Calculated properties

ScInN2 (R-3m), -1.5% biaxial strain in the (0001) plane
functional: DFT (PBEsol)
volume: 11.6 Å³/atom